Calculated properties

Within rSCAN, CsCl-type RuTa (remark: doubtful) is found to have a mean carrier speed at the Fermi energy of 3.152 10⁵ m/s.
Within LDA, hcp Ru [P63/mmc] is found to have a mean carrier speed at the Fermi energy of 6.737 10⁵ m/s.
trigonal BiCuAuAg [No. 156] (keeping the AgAuCuSn lattice) was studied in GGA-PBEsol (remark: doubtful), where its mean carrier speed at the Fermi energy equals 9.897 10⁵ m/s.
Within GGA-PBEsol, tetragonal Al<sub>3</sub>Rh [No. 123] (remark: doubtful) is found to have a mean carrier speed at the Fermi energy of 7.216 10⁵ m/s.
cubic Ag<sub>2</sub>Au [No. 225] was studied in LDA, where its mean carrier speed at the Fermi energy equals 10.81 10⁵ m/s.
Within GGA-PBEsol, EuAu2Sn [Fm-3m] (-1.2% biaxial strain in the (110) plane) is found to have a mean carrier speed at the Fermi energy of 3.201 10⁵ m/s, a maximum site-projected spin moment of 6.596 Bohr magnetons, an E(ε) − E(0) of 2.072 meV per atom and an average in-plane normal stress (+ tensile, − compressive) of -1.290 GPa.
Within AM05, AgInTe2 [R3m] (remark: doubtful) is found to have a mean carrier speed at the Fermi energy of 3.260 10⁵ m/s.
YPdCd [F-43m] was studied in LDA, where its mean carrier speed at the Fermi energy equals 5.235 10⁵ m/s.
B2 AlIr [No. 221] was studied in revTPSS, where its mean carrier speed at the Fermi energy equals 4.784 10⁵ m/s.
trigonal NbTaAsP [No. 156] was studied in GGA-PBE (remark: doubtful), where its mean carrier speed at the Fermi energy equals 2.920 10⁵ m/s.
Within GGA-PBE, orthorhombic Ag<sub>2</sub>AuZn [No. 25] (remark: doubtful) is found to have a mean carrier speed at the Fermi energy of 10.38 10⁵ m/s.
LiIn3 [Pm-3m] was studied in LDA (VWN) (remark: doubtful), where its mean carrier speed at the Fermi energy equals 11.27 10⁵ m/s.
orthorhombic AlBiPAs [No. 25] was studied in revPBE, where its mean carrier speed at the Fermi energy equals 5.152 10⁵ m/s.
Within r2SCAN+rVV10, L12 Au<sub>3</sub>Pd [No. 221] (remark: doubtful) is found to have a mean carrier speed at the Fermi energy of 9.525 10⁵ m/s.
Within GGA-PBEsol, L12 AuPd<sub>3</sub> [No. 221] (+1% (110) biaxial strain) (remark: doubtful) is found to have a mean carrier speed at the Fermi energy of 2.540 10⁵ m/s.
hexagonal niobium nitride [No. 194] (keeping the HfN lattice) was studied in AM05 (remark: doubtful), where its mean carrier speed at the Fermi energy equals 4.980 10⁵ m/s.